Relaxed structures from a DFT study of these cases:
- C on O's site with added H near the interface of amorphous Al2O3 on β-Ga2O3(-201)
- C on O's site near the interface of amorphous Al2O3 on β-Ga2O3(-201)

They can include metastable forms and reference structures, such as a clean host or a free molecule. Learned potentials proposed many of the starting structures, and made any amorphous part.

A periodic cell (Al48CGa60HO161, charge +3), relaxed in r2SCAN:
271
Lattice="10.5862 0 0 0.3246 10.5813 0 0 0 25.3893" pbc="T T T"
Al 0.474 9.938 0.013
Ga 5.985 8.671 0.116
Ga 3.694 6.649 0.185
Ga 9.902 2.257 0.331
Ga 7.845 0.128 0.413
Ga 1.709 4.231 0.423
O 3.391 4.851 0.839
O 5.458 6.934 0.796
O 1.004 2.676 1.107
O 0.41 5.509 1.081
O 7.604 9.075 1.075
O 4.785 9.931 1.12
O 9.609 0.461 1.196
O 3.907 1.9 1.242
O 6.239 3.998 1.16
O 8.403 6.108 1.165
O 6.675 1.398 1.308
O 2.631 7.665 1.283
O 10.495 8.48 1.324
O 1.872 10.416 1.312
O 8.864 3.35 1.462
Ga 6.481 5.858 1.981
Ga 4.36 3.745 2.07
Ga 3.232 9.256 2.129
Ga 2.111 1.585 2.206
Ga 1.058 7.156 2.211
Ga 8.718 8.004 2.163
Ga 5.101 0.77 2.396
Ga 7.295 2.876 2.467
Ga 9.409 4.93 2.466
Ga 10.865 10.088 2.615
O 4.976 5.282 3.134
O 2.807 3.18 3.187
O 7.166 7.311 3.154
O 3.356 0.371 3.3
O 9.913 6.701 3.262
O 5.54 2.504 3.354
O 7.7 4.595 3.381
O 4.292 8.179 3.42
O 1.514 8.807 3.394
O 0.676 1.042 3.496
O 2.079 6.032 3.453
O 9.285 9.43 3.497
O 10.549 3.946 3.597
O 6.451 10.25 3.574
O 8.331 1.783 3.672
Ga 3.806 6.475 3.905
Ga 6.013 8.491 3.918
Ga 1.699 4.342 4.043
Ga 7.812 0.1 4.121
Ga 10.059 2.256 4.065
Ga 3.228 0.506 5.128
Ga 9.778 6.871 5.108
Ga 5.403 2.641 5.182
Ga 7.598 4.734 5.202
Ga 1.425 8.925 5.21
O 4.922 0.965 5.79
O 9.283 5.214 5.77
O 0.842 7.293 5.801
O 5.891 8.618 5.84
O 3.093 9.427 5.769
O 9.965 2.385 5.946
O 7.071 3.069 5.878
O 1.527 4.484 5.932
O 6.449 5.927 5.948
O 3.679 6.594 5.855
O 7.644 0.314 6.033
O 2.123 1.7 5.972
O 4.256 3.827 5.951
O 8.639 8.044 5.982
O 10.84 10.131 5.979
Ga 6.227 10.254 6.745
Ga 8.314 2.053 6.871
Ga 4.871 5.388 6.902
Ga 1.94 6.208 6.921
Ga 4.094 8.304 6.922
Ga 9.268 9.583 6.917
Ga 0.595 1.097 6.953
Ga 2.707 3.245 6.961
Ga 10.371 4.149 6.953
Ga 7.091 7.42 6.952
O 9.371 0.738 7.909
O 0.952 2.883 7.989
O 8.82 3.547 8.018
O 3.141 4.997 7.991
O 0.418 5.638 8.038
O 5.303 7.129 7.958
O 2.556 7.735 7.977
O 7.463 9.288 7.969
O 4.78 9.866 7.956
O 1.599 0.035 8.227
O 3.791 2.154 8.182
O 5.925 4.385 8.206
O 8.133 6.416 8.239
O 10.247 8.56 8.351
Ga 3.308 0.472 8.78
Ga 7.639 4.741 8.793
Ga 9.835 6.782 8.826
Ga 1.464 8.934 8.8
O 6.884 1.896 8.885
Ga 5.19 2.938 8.97
H 9.576 9.17 9.428
Ga 9.252 0.912 9.757
Ga 0.736 3.092 9.842
Ga 2.914 5.195 9.849
Ga 5.115 7.249 9.823
Ga 7.214 9.352 9.815
C 7.474 1.736 10.007
O 9.09 9.676 10.218
O 0.288 1.374 10.372
O 2.436 3.507 10.398
O 4.621 5.593 10.427
O 6.83 7.662 10.373
O 3.098 0.654 10.628
O 3.965 8.462 10.586
O 1.228 9.1 10.646
O 6.112 10.562 10.585
O 10.15 4.272 10.651
O 7.452 4.809 10.665
O 1.783 6.393 10.652
O 9.647 7.002 10.685
O 5.115 2.9 10.777
Ga 1.334 0.291 11.616
Ga 6.348 1.608 11.739
Ga 3.434 2.483 11.732
Ga 0.264 5.804 11.701
Ga 7.841 6.715 11.712
Ga 2.454 7.896 11.686
Ga 4.582 9.996 11.654
Ga 5.6 4.589 11.783
Ga 10.114 8.705 11.785
Ga 8.645 3.908 11.888
O 1.906 1.829 12.623
O 8.474 8.257 12.623
O 10.647 10.333 12.57
O 7.523 0.457 12.705
O 4.687 1.201 12.73
O 9.649 2.571 12.715
O 6.296 6.115 12.679
O 2.841 9.627 12.675
O 6.922 3.332 12.754
O 4.056 4.005 12.752
O 9.082 5.519 12.818
O 0.675 7.547 12.835
O 5.66 8.921 12.803
O 1.252 4.695 12.854
O 3.444 6.862 12.945
Ga 9.172 0.918 13.37
Ga 0.748 3.019 13.391
Ga 7.315 9.416 13.434
Ga 2.895 5.202 13.529
Ga 5.129 7.305 13.503
Al 2.761 9.752 14.466
Al 4.628 1.232 14.562
Al 6.865 3.411 14.604
Al 9.115 5.557 14.675
Al 0.559 7.663 14.683
O 4.423 10.164 14.921
O 6.275 1.77 14.953
O 8.549 3.909 15.024
O 1.256 0.281 15.121
O 10.761 5.994 15.137
O 9.047 0.999 15.175
O 0.677 2.928 15.197
O 5.645 4.575 15.222
O 2.159 8.258 15.196
O 2.843 5.093 15.317
O 7.971 6.732 15.324
O 5.299 7.409 15.327
O 7.23 9.54 15.253
O 3.482 2.344 15.356
O 9.954 8.786 15.403
Al 1.809 1.741 16.019
Al 6.402 6.124 15.973
Al 7.256 0.72 16.144
Al 4.032 3.922 16.131
Al 9.613 2.774 16.224
Al 5.523 9.092 16.189
Al 10.47 10.385 16.188
Al 1.342 5.186 16.503
Al 8.432 8.328 16.46
O 5.593 0.185 17.03
O 7.918 2.337 16.986
Al 2.322 8.346 17.028
O 0.073 1.412 17.116
O 10.456 4.197 17.19
O 8.681 10.244 17.246
O 6.716 8.108 17.341
O 3.932 9.091 17.271
O 6.93 5.264 17.405
O 1.465 6.816 17.351
O 1.012 9.507 17.447
O 2.569 1.069 17.547
O 2.625 4.185 17.46
O 5.077 3.528 17.666
O 9.285 7.205 17.708
Al 4.061 0.183 17.933
Al 6.957 3.417 18.103
Al 1.041 0.469 18.304
Al 8.214 5.935 18.387
Al 3.8 4.117 18.747
Al 0.301 7.414 18.711
Al 7.776 0.507 18.872
Al 10.205 4.088 18.933
O 8.453 4.238 18.991
O 6.625 1.9 19.149
Al 6.607 8.253 19.133
O 10.68 5.739 19.558
O 2.101 7.913 19.6
O 4.367 0.444 19.674
O 4.168 5.565 19.669
O 7.472 6.794 19.733
O 4.91 8.335 19.723
O 7.533 9.609 19.732
O 0.465 2.851 19.849
O 9.145 0.672 19.903
O 10.295 8.58 19.931
O 1.166 0.168 19.963
O 3.489 2.926 20.008
Al 3.594 7.174 20.132
Al 5.217 2.058 20.282
Al 1.939 3.05 20.819
Al 1.233 9.1 20.85
Al 4.41 9.711 20.803
Al 10.53 1.26 20.918
Al 9.058 9.58 20.888
O 5.819 3.713 20.957
Al 5.031 5.292 21.339
Al 0.327 5.807 21.309
Al 7.986 6.477 21.406
O 1.663 4.642 21.665
O 4.081 6.85 21.816
O 2.91 9.413 21.769
O 9.247 5.223 21.85
O 8.653 8.011 21.932
O 10.604 10.224 21.936
O 5.412 1.466 21.979
O 1.569 1.808 21.957
O 0.918 7.31 21.995
O 6.407 6.227 22.087
O 5.532 9.31 22.103
O 9.499 2.193 22.247
O 8.148 10.525 22.336
Al 6.163 0.056 22.753
Al 5.616 3.129 22.752
O 4.298 4.394 22.765
Al 5.486 7.628 22.828
Al 8.902 3.723 22.896
Al 9.265 0.632 23.215
Al 2.655 4.745 23.157
O 7.203 3.696 23.485
Al 3.112 9.394 23.554
Al 1.748 1.705 23.674
Al 0.991 7.358 23.727
Al 8.634 8.281 23.674
O 6.928 7.952 24.003
O 3.063 0.515 24.107
O 2.073 3.391 24.15
O 2.196 6.107 24.225
O 9.879 7.033 24.246
O 4.274 8.139 24.205
O 1.535 8.937 24.27
O 0.246 1.02 24.371
O 5.282 2.414 24.411
O 9.757 4.113 24.433
O 9.413 9.719 24.424
O 6.215 10.491 24.519
O 8.263 1.67 24.701
Al 4.498 0.97 25.127
Al 6.836 2.879 25.117
Al 9.599 5.645 25.287

A periodic cell (Al48CGa60HO161, charge +3), relaxed in r2SCAN:
271
Lattice="10.5862 0 0 0.3246 10.5813 0 0 0 25.3893" pbc="T T T"
Al 0.472 9.943 0.01
Ga 5.984 8.679 0.112
Ga 3.693 6.658 0.18
Ga 9.903 2.267 0.329
Ga 7.846 0.134 0.414
Ga 1.712 4.241 0.416
O 3.395 4.859 0.834
O 5.457 6.942 0.794
O 1.008 2.688 1.107
O 0.407 5.514 1.081
O 7.603 9.08 1.074
O 4.784 9.943 1.122
O 9.61 0.469 1.196
O 3.917 1.911 1.248
O 6.246 4.001 1.164
O 8.399 6.106 1.167
O 6.679 1.401 1.32
O 2.631 7.678 1.279
O 10.498 8.486 1.317
O 1.873 10.432 1.314
O 8.878 3.346 1.487
Ga 6.48 5.868 1.975
Ga 4.365 3.757 2.066
Ga 3.231 9.268 2.13
Ga 2.115 1.597 2.207
Ga 1.058 7.169 2.206
Ga 8.72 8.009 2.158
Ga 5.105 0.78 2.403
Ga 7.302 2.877 2.474
Ga 9.413 4.936 2.47
Ga 10.87 10.104 2.611
O 4.979 5.293 3.129
O 2.817 3.189 3.183
O 7.166 7.316 3.151
O 3.36 0.388 3.306
O 9.912 6.707 3.257
O 5.559 2.513 3.376
O 7.707 4.591 3.397
O 2.084 6.04 3.433
O 4.292 8.191 3.414
O 1.516 8.825 3.39
O 0.672 1.063 3.501
O 9.292 9.433 3.483
O 10.551 3.961 3.619
O 6.456 10.257 3.575
O 8.326 1.79 3.711
Ga 3.805 6.489 3.897
Ga 6.013 8.5 3.911
Ga 1.71 4.353 4.027
Ga 7.821 0.089 4.124
Ga 10.056 2.271 4.078
Ga 3.232 0.525 5.136
Ga 9.775 6.898 5.102
Ga 5.431 2.645 5.204
Ga 7.601 4.747 5.21
Ga 1.409 8.958 5.208
O 4.932 0.975 5.804
O 9.278 5.236 5.785
O 3.674 6.609 5.845
O 0.857 7.3 5.757
O 5.878 8.633 5.833
O 3.085 9.446 5.764
O 4.269 3.833 5.946
O 1.552 4.496 5.919
O 6.446 5.934 5.948
O 8.623 8.073 5.942
O 7.642 0.304 6.031
O 2.119 1.725 5.973
O 9.935 2.451 5.979
O 7.094 3.092 5.964
O 10.822 10.179 5.957
Ga 8.301 1.966 6.842
Ga 6.226 10.254 6.767
Ga 10.442 4.197 6.885
Ga 4.849 5.411 6.886
Ga 1.934 6.25 6.933
Ga 7.078 7.462 6.919
Ga 4.081 8.321 6.924
Ga 0.601 1.109 6.968
Ga 2.727 3.255 6.965
Ga 9.29 9.558 6.969
O 9.38 0.774 7.913
O 4.771 9.866 7.95
O 0.929 2.897 8.001
O 3.128 5.001 7.982
O 0.402 5.664 8.011
O 5.298 7.13 7.954
O 2.565 7.753 7.981
O 7.466 9.302 7.97
O 1.609 0.048 8.218
O 3.803 2.151 8.182
O 8.817 3.71 8.153
O 5.886 4.388 8.194
O 8.121 6.494 8.208
O 10.321 8.532 8.214
Ga 3.314 0.466 8.79
Ga 7.484 4.936 8.844
Ga 9.836 6.861 8.796
Ga 1.436 8.952 8.791
O 6.944 1.918 8.868
Ga 5.217 2.908 8.973
H 9.32 3.646 9.003
Ga 9.268 0.763 9.791
Ga 2.926 5.182 9.846
Ga 5.107 7.263 9.823
Ga 0.815 2.991 9.886
Ga 7.308 9.327 9.852
C 7.533 1.724 9.992
O 0.312 1.296 10.375
O 2.485 3.48 10.397
O 4.634 5.586 10.418
O 6.826 7.637 10.376
O 9.042 9.696 10.365
O 3.112 0.644 10.632
O 10.099 4.149 10.558
O 1.773 6.358 10.636
O 3.95 8.45 10.587
O 1.236 9.082 10.637
O 6.118 10.533 10.57
O 7.434 4.827 10.688
O 9.63 6.948 10.657
O 5.146 2.88 10.776
Ga 1.339 0.249 11.643
Ga 4.597 9.97 11.642
Ga 6.367 1.549 11.709
Ga 3.461 2.442 11.744
Ga 0.241 5.802 11.681
Ga 7.825 6.695 11.73
Ga 2.426 7.878 11.678
Ga 10.064 8.722 11.693
Ga 5.593 4.572 11.798
Ga 8.635 3.858 11.892
O 1.911 1.813 12.618
O 10.669 10.286 12.612
O 4.698 1.182 12.729
O 9.653 2.532 12.711
O 6.928 3.313 12.747
O 4.049 3.985 12.748
O 6.284 6.091 12.703
O 8.483 8.2 12.657
O 2.852 9.609 12.675
O 7.505 0.442 12.755
O 1.231 4.659 12.801
O 9.093 5.473 12.796
O 0.655 7.532 12.788
O 5.661 8.895 12.804
O 3.428 6.838 12.929
Ga 9.179 0.875 13.37
Ga 0.744 2.99 13.39
Ga 7.322 9.376 13.436
Ga 2.868 5.18 13.503
Ga 5.108 7.287 13.506
Al 2.763 9.742 14.462
Al 4.635 1.214 14.561
Al 6.868 3.392 14.598
Al 0.541 7.666 14.635
Al 9.118 5.539 14.663
O 4.428 10.147 14.92
O 6.275 1.759 14.963
O 8.552 3.893 15.018
O 1.263 0.271 15.124
O 10.764 5.991 15.111
O 9.051 0.99 15.179
O 0.681 2.917 15.195
O 5.645 4.556 15.215
O 2.146 8.245 15.173
O 2.83 5.069 15.292
O 7.972 6.71 15.317
O 5.292 7.39 15.329
O 7.231 9.516 15.257
O 3.486 2.327 15.351
O 9.95 8.777 15.397
Al 1.814 1.73 16.017
Al 6.402 6.103 15.962
Al 7.26 0.704 16.141
Al 4.031 3.909 16.118
Al 9.614 2.757 16.22
Al 5.524 9.075 16.188
Al 10.469 10.373 16.187
Al 1.341 5.181 16.488
Al 8.431 8.315 16.452
O 5.595 0.167 17.033
O 7.923 2.324 16.991
Al 2.316 8.333 17.003
O 0.077 1.401 17.116
O 10.456 4.191 17.18
O 8.683 10.233 17.247
O 1.468 6.804 17.347
O 6.716 8.094 17.34
O 3.925 9.076 17.264
O 2.629 4.183 17.446
O 6.928 5.253 17.4
O 1.01 9.492 17.444
O 2.572 1.058 17.547
O 5.076 3.519 17.66
O 9.285 7.197 17.703
Al 4.061 0.168 17.93
Al 6.956 3.409 18.098
Al 1.045 0.455 18.299
Al 8.21 5.93 18.382
Al 3.801 4.114 18.737
Al 0.302 7.412 18.704
Al 7.773 0.504 18.866
Al 10.205 4.087 18.925
O 8.453 4.234 18.987
O 6.622 1.896 19.149
Al 6.606 8.249 19.13
O 10.679 5.736 19.554
O 2.095 7.904 19.606
O 4.363 0.44 19.672
O 4.169 5.561 19.665
O 7.471 6.789 19.73
O 4.908 8.332 19.721
O 7.529 9.606 19.73
O 0.462 2.85 19.847
O 9.139 0.669 19.904
O 10.291 8.576 19.928
O 1.161 0.162 19.96
O 3.487 2.926 20.002
Al 3.592 7.169 20.126
Al 5.213 2.055 20.278
Al 1.937 3.05 20.813
Al 1.23 9.095 20.847
Al 4.406 9.707 20.8
Al 10.528 1.259 20.911
Al 9.055 9.579 20.882
O 5.817 3.71 20.957
Al 5.031 5.291 21.335
Al 0.326 5.808 21.303
Al 7.985 6.476 21.403
O 1.661 4.643 21.661
O 4.079 6.848 21.813
O 2.907 9.413 21.768
O 9.246 5.224 21.852
O 8.65 8.011 21.929
O 10.601 10.223 21.935
O 5.407 1.465 21.978
O 1.568 1.809 21.953
O 0.913 7.31 21.996
O 6.406 6.227 22.086
O 5.527 9.31 22.104
O 9.497 2.194 22.247
O 8.145 10.522 22.339
Al 5.612 3.129 22.748
Al 6.159 0.056 22.751
O 4.296 4.395 22.764
Al 5.483 7.627 22.825
Al 8.899 3.724 22.895
Al 9.265 0.632 23.21
Al 2.654 4.75 23.151
O 7.199 3.698 23.483
Al 3.109 9.397 23.552
Al 1.747 1.708 23.669
Al 0.986 7.361 23.726
Al 8.63 8.288 23.669
O 6.925 7.956 24
O 3.061 0.519 24.109
O 2.07 3.396 24.146
O 2.19 6.108 24.225
O 9.873 7.036 24.247
O 4.27 8.14 24.203
O 1.533 8.941 24.27
O 0.245 1.025 24.371
O 5.28 2.416 24.413
O 9.748 4.111 24.44
O 9.411 9.725 24.424
O 6.214 10.495 24.52
O 8.26 1.678 24.708
Al 4.496 0.972 25.13
Al 6.833 2.884 25.113
Al 9.596 5.648 25.287

A periodic cell (Al48CGa60HO161, charge +3), relaxed in r2SCAN:
271
Lattice="10.5862 0 0 0.3246 10.5813 0 0 0 25.3893" pbc="T T T"
Al 0.478 9.934 0.019
Ga 5.986 8.672 0.12
Ga 3.697 6.648 0.191
Ga 9.904 2.257 0.336
Ga 7.85 0.129 0.421
Ga 1.712 4.232 0.425
O 3.397 4.85 0.831
O 5.461 6.934 0.794
O 1.008 2.675 1.101
O 0.413 5.509 1.077
O 7.608 9.073 1.069
O 4.787 9.935 1.118
O 9.611 0.463 1.194
O 3.909 1.902 1.242
O 6.239 3.997 1.159
O 8.403 6.106 1.164
O 6.675 1.403 1.298
O 2.631 7.671 1.277
O 10.499 8.484 1.319
O 1.875 10.42 1.309
O 8.864 3.353 1.458
Ga 6.482 5.859 1.984
Ga 4.362 3.748 2.071
Ga 3.232 9.259 2.134
Ga 2.114 1.589 2.208
Ga 1.059 7.162 2.212
Ga 8.72 8.008 2.168
Ga 5.104 0.772 2.401
Ga 7.298 2.877 2.47
Ga 9.407 4.935 2.469
Ga 10.868 10.094 2.618
O 4.976 5.286 3.131
O 2.807 3.187 3.182
O 7.165 7.316 3.151
O 3.36 0.375 3.3
O 9.914 6.707 3.257
O 5.543 2.505 3.353
O 7.7 4.597 3.38
O 2.085 6.033 3.438
O 4.297 8.182 3.415
O 1.52 8.814 3.388
O 0.678 1.052 3.488
O 9.286 9.434 3.488
O 10.55 3.949 3.589
O 6.461 10.253 3.571
O 8.333 1.779 3.669
Ga 3.808 6.481 3.906
Ga 6.016 8.497 3.923
Ga 1.698 4.349 4.042
Ga 7.82 0.098 4.145
Ga 10.059 2.261 4.065
Ga 3.235 0.511 5.131
Ga 9.774 6.889 5.106
Ga 5.41 2.641 5.183
Ga 7.6 4.741 5.203
Ga 1.42 8.936 5.207
O 4.927 0.968 5.795
O 9.284 5.227 5.762
O 3.68 6.601 5.85
O 0.855 7.289 5.768
O 5.887 8.63 5.843
O 3.091 9.434 5.766
O 9.964 2.401 5.941
O 7.075 3.076 5.878
O 1.528 4.495 5.928
O 6.448 5.939 5.935
O 10.831 10.15 5.947
O 7.643 0.322 6.045
O 2.124 1.711 5.959
O 4.262 3.83 5.95
O 8.627 8.063 5.963
Ga 6.237 10.258 6.761
Ga 0.59 1.103 6.931
Ga 8.319 2.055 6.876
Ga 2.701 3.256 6.949
Ga 4.87 5.401 6.888
Ga 1.929 6.226 6.929
Ga 7.092 7.434 6.944
Ga 4.091 8.313 6.923
Ga 10.37 4.168 6.953
Ga 9.288 9.572 6.961
O 9.389 0.743 7.895
O 0.951 2.892 7.981
O 8.824 3.564 8.01
O 3.142 5.002 7.984
O 0.408 5.652 8.04
O 5.305 7.134 7.952
O 2.564 7.746 7.98
O 7.468 9.29 7.981
O 4.778 9.874 7.957
O 1.593 0.054 8.215
O 3.784 2.162 8.173
O 5.934 4.403 8.195
O 8.124 6.435 8.233
O 10.294 8.541 8.245
Ga 3.299 0.477 8.762
Ga 7.651 4.758 8.781
Ga 9.827 6.853 8.79
Ga 1.427 8.949 8.763
O 6.908 1.895 8.855
Ga 5.204 2.94 8.916
Ga 9.278 0.805 9.745
Ga 0.72 3.077 9.827
Ga 2.913 5.193 9.834
Ga 5.126 7.255 9.81
Ga 7.321 9.335 9.843
C 7.53 1.731 9.961
O 0.288 1.367 10.387
O 2.421 3.508 10.394
O 4.62 5.597 10.423
O 6.829 7.66 10.393
O 9.011 9.784 10.44
O 3.114 0.657 10.619
O 1.784 6.384 10.645
O 3.974 8.447 10.6
O 1.243 9.108 10.623
O 6.139 10.523 10.623
O 5.111 2.899 10.732
O 10.146 4.25 10.667
O 7.446 4.802 10.661
O 9.634 6.991 10.664
Ga 1.35 0.281 11.59
Ga 6.3 1.598 11.597
Ga 4.591 9.969 11.639
Ga 3.421 2.479 11.7
Ga 0.257 5.81 11.679
Ga 7.844 6.69 11.693
Ga 2.436 7.892 11.669
Ga 10.087 8.723 11.653
Ga 5.602 4.589 11.759
Ga 8.648 3.886 11.875
O 1.917 1.819 12.63
O 8.5 8.216 12.648
O 10.687 10.287 12.597
O 4.702 1.206 12.712
O 9.648 2.548 12.731
O 6.925 3.308 12.739
O 4.059 3.994 12.733
O 6.296 6.096 12.692
O 2.851 9.628 12.664
O 1.242 4.7 12.849
O 9.075 5.503 12.808
O 0.658 7.557 12.792
O 5.659 8.905 12.834
O 3.425 6.858 12.945
O 7.436 0.531 12.959
Ga 9.295 0.883 13.403
Ga 0.757 3.023 13.374
Ga 2.891 5.19 13.508
Ga 5.109 7.278 13.499
Ga 7.324 9.273 13.486
H 6.988 1.035 13.751
Al 2.744 9.756 14.447
Al 4.59 1.228 14.531
Al 6.877 3.432 14.584
Al 0.536 7.685 14.632
Al 9.116 5.57 14.654
O 6.312 1.716 14.864
O 4.407 10.166 14.914
O 8.554 3.921 15.011
O 1.245 0.287 15.12
O 10.756 6.016 15.123
O 9.044 0.992 15.189
O 0.671 2.924 15.185
O 5.648 4.555 15.227
O 2.135 8.268 15.181
O 2.84 5.088 15.302
O 7.965 6.735 15.324
O 5.295 7.399 15.329
O 7.227 9.53 15.281
O 3.49 2.345 15.358
O 9.938 8.794 15.411
Al 1.799 1.745 16.019
Al 6.4 6.118 15.975
Al 4.021 3.928 16.134
Al 7.245 0.712 16.203
Al 9.61 2.787 16.215
Al 5.507 9.085 16.195
Al 10.465 10.384 16.208
Al 1.339 5.204 16.49
Al 8.43 8.314 16.479
O 7.876 2.362 16.936
O 5.573 0.207 17.01
Al 2.306 8.355 17.011
O 0.059 1.423 17.122
O 10.457 4.204 17.18
O 3.92 9.098 17.263
O 8.671 10.257 17.279
O 6.924 5.269 17.412
O 1.465 6.822 17.351
O 6.709 8.116 17.354
O 2.557 1.079 17.547
O 2.625 4.195 17.453
O 1.008 9.521 17.451
O 5.072 3.525 17.665
O 9.284 7.201 17.716
Al 4.046 0.19 17.931
Al 6.949 3.419 18.101
Al 1.031 0.485 18.317
Al 8.218 5.926 18.396
Al 3.796 4.117 18.748
Al 0.309 7.407 18.724
Al 7.777 0.49 18.917
Al 10.214 4.082 18.928
O 8.458 4.222 18.975
O 6.632 1.891 19.14
Al 6.603 8.242 19.15
O 10.678 5.731 19.56
O 2.093 7.902 19.607
O 4.369 0.44 19.667
O 4.168 5.563 19.668
O 7.474 6.783 19.742
O 4.902 8.331 19.72
O 0.474 2.842 19.84
O 7.531 9.595 19.754
O 9.156 0.666 19.917
O 10.293 8.575 19.937
O 1.171 0.16 19.969
O 3.488 2.92 20.002
Al 3.59 7.169 20.137
Al 5.219 2.056 20.279
Al 1.941 3.046 20.822
Al 4.41 9.709 20.805
Al 10.539 1.252 20.935
O 5.822 3.708 20.946
Al 1.234 9.092 20.859
Al 9.065 9.566 20.913
Al 5.032 5.287 21.339
Al 0.326 5.801 21.314
Al 7.987 6.471 21.419
O 1.664 4.638 21.663
O 9.246 5.215 21.849
O 4.082 6.844 21.817
O 2.914 9.407 21.77
O 8.656 8.004 21.944
O 10.609 10.214 21.945
O 5.416 1.459 21.971
O 1.571 1.804 21.959
O 0.917 7.305 21.997
O 6.405 6.221 22.091
O 5.539 9.303 22.096
O 9.504 2.188 22.248
O 8.152 10.524 22.337
Al 6.165 0.05 22.754
Al 5.618 3.121 22.752
O 4.296 4.382 22.755
Al 5.485 7.625 22.834
Al 8.902 3.715 22.902
Al 9.265 0.631 23.228
Al 2.658 4.742 23.159
O 7.202 3.689 23.483
Al 3.111 9.392 23.559
Al 1.749 1.703 23.68
Al 0.992 7.354 23.731
Al 8.635 8.273 23.689
O 6.927 7.948 24.004
O 3.064 0.513 24.106
O 2.074 3.39 24.149
O 2.199 6.106 24.221
O 9.88 7.025 24.248
O 4.274 8.138 24.202
O 1.534 8.935 24.268
O 0.247 1.017 24.371
O 5.282 2.406 24.407
O 9.759 4.11 24.431
O 9.415 9.715 24.426
O 6.212 10.486 24.515
O 8.267 1.665 24.697
Al 4.499 0.963 25.133
Al 6.833 2.871 25.123
Al 9.6 5.638 25.292
